Computed values

Formula  Symmetry  Case  Functional  Remark  Result
NiAs-type MgTe  P63/mmc  Co on Mg's site  r2SCAN+rVV10 with HSE06 band edges  -  emission width at 300 K (hole capture at charge -1) 0.28 eV
orthorhombic lanthanum tantalate  Cmc21  Va_O, site 4a at 0 0.09 0.58  HSE06  further charges may be stable; The perfect crystal gains by a distortion that a defect or a carrier set off in the larger supercell, so it is probably unstable at 0 K, and these numbers are for the undistorted form  emission width at 300 K (hole capture at charge +1) 0.69 eV
orthorhombic BaO7Si2Zn2  Cmcm  Ba_Zn  r2SCAN with HSE06 band edges  -  emission width at 300 K (electron capture at charge +1) 0.77 eV
orthorhombic LuMoNa2O8P  Ibca  Va_Lu  r2SCAN with HSE06 band edges  further charges may be stable  emission width at 300 K (electron capture at charge -2) 0.77 eV
monoclinic CaO5Te2  P21/c  Ca_Te, site 4e at 0.35 0.14 0.49  r2SCAN with HSE06 band edges  further charges may be stable  emission width at 300 K (electron capture at charge -1) 0.67 eV
orthorhombic GaS3Y  Ama2  Mg_Y  r2SCAN+rVV10 with HSE06 band edges  -  emission width at 300 K (electron capture at charge 0) 0.46 eV
Sr5Ti2N6  C2/c  S on N's site, site 8f at 0.21 0.1 0.43  r2SCAN with HSE06 band edges  further charges may be stable  emission width at 300 K (hole capture at charge 0) 0.45 eV
monoclinic gallium(II) selenide  C2/m  Cl_Se, site 4i at 0.04 0 0.33  r2SCAN+rVV10 with HSE06 band edges  -  emission width at 300 K (hole capture at charge -1) 0.50 eV
monoclinic CdS3Zn2  Cc  Cr_Zn, site 4a at 0.0 0.25 0.5  r2SCAN with HSE06 band edges  -  emission width at 300 K (electron capture at charge +1) 0.36 eV
TeSeO4  Cc  Sn on Te's site  r2SCAN with HSE06 band edges  further charges may be stable  emission width at 300 K (hole capture at charge -2) 0.66 eV
fergusonite lutetium niobate  C2/c  Cl_O, site 8f at 0.17 0.29 0.66  r2SCAN with HSE06 band edges  further charges may be stable  emission width at 300 K (hole capture at charge 0) 0.62 eV
orthorhombic GaS6Y3  Cmc21  Va_S, site 8b at 0.16 0.03 0.29  r2SCAN with HSE06 band edges  further charges may be stable  emission width at 300 K (hole capture at charge +1) 0.45 eV